Calculated properties

[DFT-r2SCAN] tetragonal Nb5W2 (space group I4/mmm), point defect V_Nb^{0} (site 2 of 3), 35 atoms/cell (remark: doubtful: the result may have an error that comes from the set-up or the analysis): mean outward shift of the defect site's first shell of neighbours = -0.025 Å
[DFT-PBEsol] cubic TaIrZn2 (space group F-43m), (110) surface plane, 10.9 Å thick film: surface energy = 2.10 J/m2
[r2SCAN+rVV10] tetragonal ZrVGe (space group I4/mmm), (001) surface plane, 21.6 Å thick film: work function = 3.02 eV
[DFT-PBEsol] tetragonal MoFe3Ir12 (space group P4/mmm) (remark: not the ground state): lattice constant a = 3.799 Å, lattice constant c = 15.17 Å
[DFT-r2SCAN] Mg2Lu Laves phase, (10-10) surface plane, 10.2 Å thick film: surface energy = 1.00 J/m2
[DFT-PBEsol] triclinic CsSnGaF6 (space group P1), point defect Ga_i^{0}, 27-atom supercell, referenced to the pure elements: formation energy = 2.00 eV
[DFT (LDA)] trigonal Zr2Sn3S5Se5 (space group P3m1), point defect Br_S (site 3 of 5), on 1 of 15 sublattice sites (remark: doubtful: the moment doesn't fit the electron count, so bands are partly filled on this k-mesh): net spin moment of the cell = 0.580 μB, largest spin moment on one atom = 0.101 μB
[EAM (force field)] triclinic Fe2Co5PtNi4 (space group P-1): shear modulus (Hill average) = 61.61 GPa, Young's modulus (Hill average) = 165.4 GPa, highest zone-centre vibration of the computed cell = 306.2 cm⁻¹, energy of mixing from FePt3Ni2 and FeCo3Ni2 in the P-1 structure = -19.26 meV/atom, Poisson's ratio (Hill average) = 0.343, longitudinal speed of sound in a polycrystal = 5.002 km/s
[TASK] cubic Cs2MnBr6 (space group Fm-3m), (111) surface plane, 12.2 Å thick film: net magnetic moment = 0.33 μB/atom
[PET-MAD-S 1.6 (machine-learned potential)] Cu3AuIn8 (space group P422): transverse speed of sound in a polycrystal = 1.359 km/s, elastic Debye temperature = 168.0 K
[DFT-r2SCAN] Ba4PtP (space group C2/c), (001) surface, 12.7 Å film: work function = 2.31 eV
[LDA+SOC] tetragonal Np2Ni2In (space group P4/mbm), (100) surface plane, 7.0 Å thick film (remark: not the ground state): calculated band gap = 0.00 eV
[DFT (LDA)] Y2Co2Ga (space group P4/mbm): density of states within about 0.4 eV of the Fermi level = 0.941 states/eV per atom, spin polarisation near the Fermi level = -5.83 %, largest spin moment on one atom = 0.214 μB
[DFT-r2SCAN] LaCu4AsP2 (space group P4/nmm), neutral Cu interstitial, 32-atom cell: density of states within about 0.4 eV of the Fermi level = 0.145 states/eV per atom
[r2SCAN+rVV10+SOC] Pt3ZnSb2 (space group Cmcm): volume = 19.1 Å³/atom
[DFT-r2SCAN] K4ICl3 (space group Pm-3m): mean electron effective mass = 0.42 m_e